{"compound": "GaInTe5", "space_group": "I-4", "method": "vdW-DF-C09", "hole mass (harmonic mean over directions) [m_e]": 0.268, "shear modulus (Hill average) [GPa]": 16.52, "Young's modulus (Hill average) [GPa]": 41.24, "highest zone-centre vibration of the computed cell [cm⁻¹]": 207.4, "energy of mixing from Ga2Te5 and In2Te5 in the I4/m structure [meV/atom]": 4.080, "Poisson's ratio (Hill average)": 0.248}
{"compound": "berndtite (SnS2)", "space_group": "P-3m1", "system": "ultrathin sheet, 1L", "method": "PBE+D3(BJ)", "hole mass (harmonic mean over directions) [m_e]": 0.459}
{"compound": "BaSrHf2O6", "space_group": "Cmmm", "method": "GGA-PBE", "remark": "doubtful", "hole mass (harmonic mean over directions) [m_e]": 1.462}
{"compound": "In3Al2GaN6", "space_group": "Cm", "method": "GGA-PBE", "hole mass (harmonic mean over directions) [m_e]": 0.412}